Simulation summary

When amorphous Al–La–Si–Ti–O (19 at.% Al, 9.1 at.% La, 6.8 at.% Si, 3 at.% Ti and 62 at.% O) is calculated with a learned potential, the density is 3.834 g/cm³, the number density is 74.23 atoms/nm³ and the mean coordination of the cations is 5.031.
When amorphous Al–B–O (30.4 at.% Al, 9.6 at.% B and 60 at.% O) is calculated with r²SCAN+rVV10 (remark: a learned potential made the glass), the density is 2.896 g/cm³, the Young's modulus is 135 GPa, the mean coordination of the cations is 4.24, the mean bond length is 1.735 Å and the formation energy is -3.04 eV/atom.
We ran r²SCAN with HSE06's shift on amorphous Hf–Ba–Al–O (23.3 at.% Hf, 11.3 at.% Ba, 3 at.% Al and 62.4 at.% O) (remark: a learned potential made the glass) and found that its calculated Tauc gap is 5.44 eV and its refractive index at 633 nm is 1.948.
We ran r²SCAN+rVV10 on amorphous Ti–Hf–Nb–Ga–O (20 at.% Ti, 6.2 at.% Hf, 4.9 at.% Nb, 1.6 at.% Ga and 67.2 at.% O) (remark: a learned potential made the glass) and found that its density is 5.372 g/cm³, its Young's modulus is 133 GPa, its mean coordination of the cations is 5.92, its mean bond length is 1.993 Å and its formation energy is -3.25 eV/atom.
When amorphous Si–Zr–Al–Ti–O (10.7 at.% Si, 8.3 at.% Zr, 8 at.% Al, 7.6 at.% Ti and 65.3 at.% O) is calculated with DFT (r2SCAN) (remark: a learned potential made the glass), the static dielectric constant is 10.7.
We ran r²SCAN with HSE06's shift on amorphous Hf–La–Sr–Nb–O (18.5 at.% Hf, 8.9 at.% La, 7.4 at.% Sr, 2.2 at.% Nb and 63.1 at.% O) (remark: a learned potential made the glass) and found that its calculated Tauc gap is 4.87 eV and its refractive index at 633 nm is 2.002.
We ran r²SCAN+rVV10 on amorphous Al–Y–O (21.2 at.% Al, 18.8 at.% Y and 60 at.% O) (remark: a learned potential made the glass) and found that its density is 4.204 g/cm³, its Young's modulus is 126 GPa, its mean coordination of the cations is 5.35, its mean bond length is 2.086 Å and its formation energy is -3.53 eV/atom.
We ran r²SCAN+rVV10 on amorphous Si–Sr–Mg–O (20.6 at.% Si, 15.5 at.% Sr, 3.6 at.% Mg and 60.3 at.% O) (remark: a learned potential made the glass) and found that its density is 3.475 g/cm³, its Young's modulus is 70.3 GPa, its mean coordination of the cations is 5.24, its mean bond length is 2.164 Å and its formation energy is -3.18 eV/atom.
When amorphous Al82Zr18 oxynitride with 33% N is calculated with DFT (r2SCAN) (remark: a learned potential made the glass), the static dielectric constant is 12.3.
We ran r²SCAN with HSE06's shift on amorphous Hf–La–Ta–Sr–O (13.9 at.% Hf, 8.7 at.% La, 8 at.% Ta, 4.2 at.% Sr and 65.2 at.% O) (remark: a learned potential made the glass) and found that its calculated Tauc gap is 5.21 eV and its refractive index at 633 nm is 2.034.
We ran r²SCAN+D3 on amorphous GeAsTeSe (atomic ratio Ge:As:Te:Se = 18:9:59.9:13.1) (remark: a learned potential made the glass) and found that its formation energy is 0.0366 eV/atom.
When amorphous Si–Mg–Al–O (28.8 at.% Si, 4.2 at.% Mg, 2.1 at.% Al and 64.9 at.% O) is calculated with r²SCAN with HSE06's shift (remark: a learned potential made the glass), the calculated Tauc gap is 7.00 eV and the refractive index at 633 nm is 1.482.
When amorphous Ge23Se42Te35 is calculated with r²SCAN+rVV10 (remark: a learned potential made the glass), the density is 4.777 g/cm³, the Young's modulus is 18.0 GPa, the mean coordination is 2.49, the mean bond length is 2.504 Å and the formation energy is -0.0790 eV/atom.
We ran r²SCAN with HSE06's shift on amorphous GeAsSbSe (atomic ratio Ge:As:Sb:Se = 18:8:12:62) (remark: a learned potential made the glass; this method failed a lab check: Tauc gap, between like materials) and found that its calculated Tauc gap is 1.68 eV.
We ran r²SCAN with HSE06's shift on amorphous Hf–Ti–Zr–Sc–O (16.7 at.% Hf, 7.8 at.% Ti, 5.4 at.% Zr, 4.1 at.% Sc and 66 at.% O) (remark: a learned potential made the glass) and found that its calculated Tauc gap is 4.44 eV and its refractive index at 633 nm is 2.168.
We ran r²SCAN with HSE06's shift on amorphous Zr–Mg–O–N (23.2 at.% Zr, 20.6 at.% Mg, 34.9 at.% O and 21.4 at.% N) (remark: a learned potential made the glass) and found that its calculated Tauc gap is 3.47 eV and its refractive index at 633 nm is 2.276.
When amorphous Al67B20Si13 oxide is calculated with r²SCAN+rVV10 (remark: a learned potential made the glass), the density is 2.835 g/cm³, the Young's modulus is 119 GPa, the mean coordination of the cations is 4.21, the mean bond length is 1.723 Å and the formation energy is -3.02 eV/atom.
When amorphous Ti–Zr–O (26 at.% Ti, 7.3 at.% Zr and 66.7 at.% O) is calculated with r²SCAN+rVV10 (remark: a learned potential made the glass), the density is 4.304 g/cm³, the Young's modulus is 127 GPa, the mean coordination of the cations is 5.92, the mean bond length is 1.992 Å and the formation energy is -3.38 eV/atom.
We ran r²SCAN with HSE06's shift on amorphous Hf–La–Ti–O (20 at.% Hf, 7.3 at.% La, 7.3 at.% Ti and 65.5 at.% O) (remark: a learned potential made the glass) and found that its calculated Tauc gap is 4.47 eV and its refractive index at 633 nm is 2.131.
We ran r²SCAN with HSE06's shift on amorphous Al47Si35Ba18 oxide (remark: a learned potential made the glass) and found that its calculated Tauc gap is 6.21 eV and its refractive index at 633 nm is 1.603.
When amorphous Ge46As11Se31S12 is calculated with r²SCAN+rVV10 (remark: a learned potential made the glass), the density is 4.528 g/cm³, the Young's modulus is 34.2 GPa, the mean coordination is 3.04, the mean bond length is 2.437 Å and the formation energy is -0.102 eV/atom.
When amorphous GeSiTe (atomic ratio Ge:Si:Te = 33:33:34) is calculated with r²SCAN with HSE06's shift (remark: a learned potential made the glass), the refractive index at 1550 nm is 4.148.
When amorphous Ga–In–Sn–O (16.9 at.% Ga, 13 at.% In, 8.4 at.% Sn and 61.7 at.% O) is calculated with r²SCAN with HSE06's shift (remark: a learned potential made the glass), the refractive index at 633 nm is 2.023.
When amorphous GaGeTe (atomic ratio Ga:Ge:Te = 8:14:78) is calculated with DFT (r2SCAN) (remark: a learned potential made the glass), the static dielectric constant is 32.1.